- NbCoSi (Pnma), r2SCAN structure, axes b < a < c: hybrid DFT (HSE06) ⟨vF⟩ 3.47 ×10⁵ m/s
- Be12Pd (I4/mmm), r2SCAN structure: r2SCAN + SOC ⟨vF⟩ 6.71 ×10⁵ m/s
- Sn3Ca (Pm-3m), r2SCAN structure: LAK (remark: the lattice has imaginary phonons at 295 K in one or more functionals) ⟨vF⟩ 10.9 ×10⁵ m/s
- Pd3Ti2 (Cmcm), r2SCAN structure, axes c < b < a: LAK ⟨vF⟩ 3.17 ×10⁵ m/s
- cubic SiP2, r2SCAN structure: hybrid DFT (HSE06) ⟨vF⟩ 5.46 ×10⁵ m/s
- BeNi (Pm-3m), r2SCAN structure: DFT (r2SCAN) (remark: the lattice has imaginary phonons at 295 K in one or more functionals) ⟨vF⟩ 6.61 ×10⁵ m/s
- C11b CuHf2, r2SCAN structure: LAK ⟨vF⟩ 4.93 ×10⁵ m/s
- LaPt2Ge2 (P21/c), r2SCAN structure, axes b < c < a: hybrid DFT (HSE06) ⟨vF⟩ 6.04 ×10⁵ m/s
- PbAu5K3 (Imma), r2SCAN structure, axes a < c < b: DFT (r2SCAN) ⟨vF⟩ 6.29 ×10⁵ m/s
- cubic Laves phase Rh2Y, r2SCAN structure: LAK ⟨vF⟩ 4.62 ×10⁵ m/s
- Mo3B2 (P4/mbm), r2SCAN structure: DFT-PBEsol ⟨vF⟩ 5.65 ×10⁵ m/s
- CrSi2-type Sn2Hf, r2SCAN structure: r2SCAN + SOC ⟨vF⟩ 7.10 ×10⁵ m/s
- AlSrGe (P-6m2), r2SCAN structure: DFT-PBEsol (remark: the lattice has imaginary phonons at 295 K in one or more functionals) ⟨vF⟩ 6.27 ×10⁵ m/s
- Sc4NCl6 (Pbam), r2SCAN structure, axes c < a < b: hybrid DFT (HSE06) ⟨vF⟩ 3.94 ×10⁵ m/s
- BaNb4O6 (P4/mmm), r2SCAN structure: LAK ⟨vF⟩ 5.22 ×10⁵ m/s
- Pd3LaS4 (Pm-3n), r2SCAN structure: LAK ⟨vF⟩ 3.47 ×10⁵ m/s